Compound, Case, Functional, Remark, Fermi contact term a_iso for ⁶⁷Zn [MHz], Principal ⁶⁷Zn HFCC (smallest in magnitude) [MHz], Intermediate-magnitude principal value of the ⁶⁷Zn hyperfine tensor [MHz], Largest-magnitude ⁶⁷Zn A-tensor principal component [MHz]
amorphous indium gallium zinc oxide with an atomic ratio of In:Ga:Zn = 1:1:2, "Zn atom (neighbours O at 1.93, 1.95, 1.95 and 2.12 Å; H at 1.96 Å; nearest metal Zn at 2.98 Å; 1.96 Å from the defect) at interstitial H (charge 0; as H on metal; nearest metals Zn at 1.7 Å, Zn at 2.0 Å, Ga at 2.6 Å, Ga at 3.3 Å and In at 3.3 Å)", HSE06 on r²SCAN geometries, a learned potential made the glass; the structure isn't a minimum in HSE06; the isotropic part lacks core polarization; this form is never the stable one in HSE06, -40.9, -33.1, -42.9, -46.6
a-InGaZnO₄ at a low density of 4.75 g/cm³, "Zn atom (neighbours O at 1.86, 1.95, 2.00 and 2.18 Å; nearest metal Ga at 2.86 Å; 4.53 Å from the defect) at interstitial H (charge 0; as H on metal; nearest metals Zn at 1.6 Å, In at 2.1 Å, Zn at 3.2 Å, In at 3.5 Å and Ga at 3.6 Å)", r2SCAN, a learned potential made the glass; the structure isn't a minimum in HSE06; the isotropic part lacks core polarization; this form is never the stable one in HSE06, -4.3, -1.4, -4.4, -7.0
amorphous indium gallium zinc oxide with an atomic ratio of In:Ga:Zn = 1:3:2, "Zn atom (neighbours O at 1.95, 1.97, 2.05 and 2.43 Å; nearest metal Ga at 2.70 Å; 1.87 Å from the defect) at an O vacancy holding one H (charge 0; as H on metal; the missing O was bonded to 2 Ga and 1 Zn; nearest metals Ga at 1.7 Å, Zn at 1.9 Å, Ga at 1.9 Å, Ga at 2.9 Å and Zn at 3.5 Å)", r2SCAN, not checked against measurements; a learned potential made the glass; the isotropic part lacks core polarization; this form is never the stable one in HSE06, 164, 152, 154, 184
amorphous Ga-Zn oxide (Ga:Zn = 1:1), "Zn atom (neighbours O at 1.92, 1.95, 2.01 and 2.07 Å; nearest metal Zn at 2.73 Å; 4.29 Å from the defect) at interstitial H (charge 0; as H on metal; nearest metals Zn at 1.7 Å, Zn at 1.8 Å, Ga at 3.2 Å, Ga at 3.3 Å and Ga at 3.3 Å)", r2SCAN, a learned potential made the glass; the structure isn't a minimum in HSE06; the isotropic part lacks core polarization; this form is never the stable one in HSE06, -7.3, -6.4, -7.0, -8.5
amorphous Ga-Zn oxide (Ga:Zn = 2:1), "Zn atom (neighbours O at 1.89, 1.92, 2.13 and 2.14 Å; H at 1.93 Å; nearest metal Ga at 2.88 Å; 1.93 Å from the defect) at interstitial H (charge 0; as H on metal; nearest metals Zn at 1.8 Å, Zn at 1.9 Å, Zn at 2.8 Å, Zn at 3.1 Å and Ga at 3.3 Å)", HSE06 on r²SCAN geometries, a learned potential made the glass; the isotropic part lacks core polarization; this form is never the stable one in HSE06, -42.5, -36.3, -41.6, -49.7
amorphous InZnO_x (In/Zn = 1/2), "Zn atom (neighbours O at 1.94, 1.97, 2.00 and 2.14 Å; H at 1.97 Å; nearest metal Zn at 2.86 Å; 1.97 Å from the defect) at interstitial H (charge 0; as H on metal; nearest metals Zn at 1.8 Å, Zn at 2.0 Å, In at 2.2 Å, Zn at 3.1 Å and Zn at 3.1 Å)", LAK on r²SCAN geometries, a learned potential made the glass; the structure isn't a minimum in HSE06; the isotropic part lacks core polarization; this form is never the stable one in HSE06, -27.0, -22.7, -25.3, -32.9
amorphous indium gallium zinc oxide with an atomic ratio of In:Ga:Zn = 1:1:4, "Zn atom (neighbours O at 1.93, 1.96 and 1.97 Å; H at 1.80 Å; nearest metal Zn at 2.88 Å; 1.8 Å from the defect) at an O vacancy holding two H (charge +1; as two H on metals; the missing O was bonded to 1 In and 3 Zn; nearest metals Zn at 1.8 Å, Zn at 1.9 Å, Zn at 2.1 Å, In at 2.6 Å and Ga at 3.2 Å)", HSE06 on r²SCAN geometries, a learned potential made the glass; the isotropic part lacks core polarization; this form is never the stable one in HSE06, 15.8, 9.9, 12.4, 25.1
amorphous Ga-Zn oxide (Ga:Zn = 1:5), "Zn atom (neighbours O at 1.95, 2.00 and 2.03 Å; nearest metal Zn at 2.76 Å; 1.91 Å from the defect) with the most spin in its sphere at an O vacancy (charge +1; the missing O was bonded to 4 Zn; nearest metals Zn at 1.8 Å, Zn at 1.9 Å, Zn at 2.4 Å, Zn at 3.0 Å and Zn at 3.1 Å)", HSE06 on r²SCAN geometries, not checked against measurements; a learned potential made the glass; the isotropic part lacks core polarization; this form is never the stable one in HSE06, 331, 320, 321, 352